Simulation summary

- ScRhCu2 in P4/mmm: DFT-HSE06 average DOS within approximately ±0.2 eV of the Fermi level 0.160 states/eV per atom, avg. Fermi velocity vF 5.949 10⁵ m/s, VRH shear modulus G 58.67 GPa, Young's modulus (Voigt–Reuss–Hill average) 154.2 GPa, second-order elastic constant C11 210.4 GPa, second-order elastic constant C12 108.6 GPa
- intermetallic Sr2Rh3Al in R-3m, No. 166: DFT-HSE06 computed Eg 0.0 eV
- L12 Pt3Ni in Pm-3m, No. 221, under +6.75% shear between [110] and [001]: r2SCAN+SOC average DOS within approximately ±0.2 eV of the Fermi level 1.082 states/eV per atom, maximum spin magnetic moment on a single atom 0.985 Bohr magnetons, maximum absolute site-resolved orbital moment m_orb 0.053 Bohr magnetons
- ordered Ti0.5Zr0.5Se2 in P-3m1, No. 164: HSE06+D3(BJ) (remark: without LO-TO splitting) top zone-centre optical mode 318 cm⁻¹
- intermetallic Ni2SnIn in P4/mmm, No. 123: DFT-PBEsol ΔHf -0.1 eV atom⁻¹
- Cu2Ga2Se3S in C2, No. 5, under an applied pressure of 3 GPa: PET-OMat-S+D3(BJ) (machine-learned potential) (remark: without LO-TO splitting) top zone-centre optical mode 347 cm⁻¹
- In5PAsSb3 in R3m, No. 160: DFT-r2SCAN (remark: without LO-TO splitting) top zone-centre optical mode 300 cm⁻¹
- intermetallic Ta3Cr2 in I4/mmm, No. 139: DFT (LDA) mean atomic volume 15 A^3/atom
- LaYCu4 in F-43m: SevenNet-0 (machine-learned potential) VRH shear modulus G 10.65 GPa, Young's modulus (Voigt–Reuss–Hill average) 30.57 GPa, second-order elastic constant C11 93.77 GPa, second-order elastic constant C12 70.59 GPa, second-order elastic constant C44 10.07 GPa, Poisson's ratio (Hill) 0.435
- L12 Ni3Co in Pm-3m: DFT-r2SCAN ρ_calc 9.192 g cm⁻³, average nearest-neighbor distance 2.467 Å, a-axis lattice constant 3.489 Å, ⟨dNN⟩ (Co site, 12-fold coordination) 2.467 Å
- PbSi3C3Sn in Pm, No. 6, +2% (001) biaxial strain, out-of-plane dimension fixed: DFT-PBEsol (remark: without LO-TO splitting) top zone-centre optical mode 819 cm⁻¹
- cadmium tin telluride Cd3SnTe4 in R-3m, No. 166: MACE-MPA-0 (machine-learned potential) wavenumber of the lowest-lying optical phonon at the Brillouin zone centre (negative if imaginary) 13.09 cm⁻¹
- PbSc2S4 in R-3m: rVV10 bulk modulus 42 GPa
- Al2NP in P3m1, No. 156, +1.6% (11-20) biaxial strain: DFT-PBEsol wavenumber of the lowest-lying optical phonon at the Brillouin zone centre (negative if imaginary) 146.9 cm⁻¹
- intermetallic Y2Ir2In in Immm, No. 71: DFT-r2SCAN mean atomic volume 21 A^3/atom
- TlTeO3F in P21/m, No. 11: TASK electron effective mass m* 0.61 m_e
- CaInO2I in C2/m: DFT-PBEsol mean atomic volume 20 A^3/atom
- intermetallic BaCd2AuZn in I4mm, No. 107, lattice fixed to that of BaMg2AuZn: MS-B86bl average DOS within approximately ±0.2 eV of the Fermi level 0.594 states/eV per atom
- barium strontium gallium silicide Ba3SrGa4Si4 in P-6m2, No. 187: DFT-PBEsol mean atomic volume 25 A^3/atom
- intermetallic YInCu in I4mm, No. 107: DFT-r2SCAN average DOS within approximately ±0.2 eV of the Fermi level 0.565 states/eV per atom, avg. Fermi velocity vF 5.349 10⁵ m/s, intraband plasma frequency ωp (isotropic average) 5.151 eV, in-plane Drude plasma frequency 5.346 eV, c-axis Drude plasma frequency 4.736 eV, orientationally averaged ρλ figure of merit 13.17 10⁻¹⁶ Ω m²
- ThTl2F6 in P-62m: DFT-PBEsol εs 20
- intermetallic YZrZnCd in I4/mmm, No. 139: WC average DOS within approximately ±0.2 eV of the Fermi level 0.961 states/eV per atom
- lanthanum aluminum chloride LaAlCl6 in Fm-3m, No. 225: DFT-r2SCAN mean atomic volume 33 A^3/atom
- intermetallic Ti3PdAg2 in P4/mmm, No. 123: DFT-PBEsol second-order elastic constant C12 102.7 GPa, second-order elastic constant C13 116.6 GPa, second-order elastic constant C33 204.9 GPa, second-order elastic constant C44 81.65 GPa, Poisson's ratio (Hill) 0.339, isotropic aggregate VP 5.063 km/s
- ordered TiS0.25Te1.75 in P3m1, No. 156: r2SCAN+rVV10 bulk modulus 33 GPa
- SrMg2Cu in R3m: SevenNet-l3i5 (machine-learned potential) VRH shear modulus G 12.02 GPa, Young's modulus (Voigt–Reuss–Hill average) 31.69 GPa, second-order elastic constant C11 51.92 GPa, second-order elastic constant C12 29.40 GPa, second-order elastic constant C13 18.88 GPa, second-order elastic constant C33 34.01 GPa
- NaLi3B2F10 in C2/m, -0.5% biaxial strain in the (001) plane: DFT-HSE06 wavenumber of the lowest-lying optical phonon at the Brillouin zone centre (negative if imaginary) -100.5 cm⁻¹
- copper nickel oxide Cu2NiO2 in R-3m, No. 166: DFT-r2SCAN magnetization M 0.3 μ_B/atom
- intermetallic SrMg2Cu2 in I4/mmm, No. 139: DFT-PBEsol (remark: without LO-TO splitting) top zone-centre optical mode 267 cm⁻¹
- YBC in P-6m2, No. 187: DFT-r2SCAN ρ_calc 5.809 g cm⁻³, average nearest-neighbor distance 2.052 Å, average bond length from B to its 3 closest atoms 1.744 Å, average bond length from C to its 3 closest atoms 1.744 Å
- lutetium aluminum tantalum oxide LuAlTa2O8 in P2/m, No. 10, lattice fixed to that of ScAlTa2O8: HLE17 computed Eg 2.6 eV
- HfZrTi2Si4 in Pm: mBEEF mean atomic volume 16 A^3/atom